DFT results

1. rhombohedral MoRu (space group R-3m): RPA@PBEsol (remark: doubtful: it includes the strain energy of another functional's geometry) ΔEf 0.16 eV/atom